First-principles data

With RPBE at r2SCAN's lattice, we obtain for H_i–C_Si in diamond cubic Si (Fd-3m) (charge 0, C3v symmetry, local vibrational mode: the highest of 4, mainly a stretch of C-H) a harmonic frequency calculated in the 64-atom host supercell with one k-point of 2532 cm⁻¹.

With r2SCAN+rVV10, we obtain for the band of the scissor of SiH2 bonded to two O (one mode per cell) at the reacting site after the step O-H* + O-SiH3* → (O)2SiH2* + H2 (earlier: SiH3(NiPr2) binds at O-H and loses NiPr2 as HNiPr2) on amorphous SiO2 with 4.1 OH per nm² (1.5 nm² cell) (remark: such values missed their lab check in r2SCAN+rVV10; one small patch, and a learned potential made the glass; the product may have lower forms) a ν̃_harm of 997 cm⁻¹.